Formula, Space group, Theory, Result
Fr2KVF6, R-3m, r2SCAN+U, net magnetization 0.20 μB/atom
LaZn₂, Imma, DFT (r2SCAN), real part of the dielectric constant at a wavelength of 633 nm -3.7; imaginary part of the dielectric constant at a wavelength of 633 nm 23
NbFeGa, Imma, DFT (r2SCAN), bulk resistivity times mean free path along the axis where the product is largest 16.1 ×10⁻¹⁶ Ω m²; spin polarization of the current 13 %
Na3Ca2AmO6, C2/m, DFT (r2SCAN), μ0M 0.29 T
AgHf₈Ni₃, P4/mmm, DFT (r2SCAN), PDOS(EF) of hafnium 5d orbitals per eV per atom of Hf 0.61; PDOS(EF) of nickel 3d orbitals per eV per atom of Ni 0.50; PDOS(EF) of silver 4d orbitals per eV per atom of Ag 0.051
Al₃Ni₄V, P4/mmm, DFT (r2SCAN), G-modulus 78.0 GPa; E 205 GPa; Poisson's coefficient ν 0.31; density 6.41 g/cm^3; bulk modulus 181 GPa; universal anisotropy index A^U 1.9
Zr4Pt2In5, P2/m, DFT (r2SCAN), Zr 4d PDOS per atom integrated over occupied states 3.0; centre of gravity of the occupied Zr 4d states with respect to the Fermi energy -2.40 eV; Pt 5d PDOS per atom integrated over occupied states 8.8; centre of gravity of the occupied Pt 5d states with respect to the Fermi energy -4.29 eV; In 5s PDOS per atom integrated over occupied states 1.1; centre of gravity of the occupied In 5s states with respect to the Fermi energy -6.02 eV
Cr₃O₂₄P₆Ti, P1, r2SCAN+U, average Bader charge of Cr 2.28 e; average Bader charge of Ti 2.52 e; average Bader charge of P 3.91 e; average Bader charge of O -1.37 e
CdCu₂I₄, P-42m, r2SCAN+rVV10 shifted to the HSE06 gap, calculated blueshift of the absorption onset from the bandgap 0.03 eV; direct-transition absorption onset at α = 10 × 10⁴ cm⁻¹ 3.54 eV; optical absorption coefficient for vertical transitions at a wavelength of 589 nm 0.00 per μm; theoretical maximum power conversion efficiency of a 0.5 μm thick solar cell from direct absorption 12.5 %
CuPtRhSc, Pmmm, DFT (r2SCAN), principal component of the electric field gradient at the copper site -2.52 ×10²¹ V/m²; EFG asymmetry parameter η at the Cu site 0.28; absolute value of the nuclear quadrupole coupling constant of copper 13.4 MHz; highest NQR transition frequency for Cu 6.79 MHz
Pt₄RuW, C2/m, DFT (r2SCAN), ruthenium site moment 0.61 μ_B
GaInMg₅, P4/mmm, DFT (r2SCAN), In 5s PDOS per atom integrated over occupied states 1.7; centre of gravity of the occupied In 5s states with respect to the Fermi energy -5.41 eV; In 5p PDOS per atom integrated over occupied states 3.3; centre of gravity of the occupied In 5p states with respect to the Fermi energy -2.61 eV; Ga 4s PDOS per atom integrated over occupied states 1.7; centre of gravity of the occupied Ga 4s states with respect to the Fermi energy -6.41 eV
Br₄Cs₂I₂Np, I4/mmm, r2SCAN+U, mean Bader atomic volume of cesium 42.1 Å^3; mean Bader atomic volume of neptunium 19.9 Å^3; mean Bader atomic volume of iodine 52.1 Å^3; mean Bader atomic volume of bromine 42.7 Å^3
Nb2MoRu5B2, P4/mbm, DFT (r2SCAN), absolute value of the nuclear quadrupole coupling constant of molybdenum 3.75 MHz; highest NQR transition frequency for Mo 1.13 MHz; principal component of the electric field gradient at the boron site 0.13 ×10²¹ V/m²; EFG asymmetry parameter η at the B site 0.55; absolute value of the nuclear quadrupole coupling constant of boron 0.126 MHz; highest NQR transition frequency for B 0.066 MHz
Ba₄O₃, R-3m, r2SCAN+rVV10, width of the energy range where the principal components of Re ε differ in sign 0.22 eV; average interband contribution to Im(ε) in the 800–2500 nm range 8.6
CoMgPd₆, P4/mmm, DFT (r2SCAN), Co 3d PDOS per atom integrated over occupied states 7.5; centre of gravity of the occupied Co 3d states with respect to the Fermi energy -2.79 eV; Pd 4d PDOS per atom integrated over occupied states 9.4; centre of gravity of the occupied Pd 4d states with respect to the Fermi energy -2.71 eV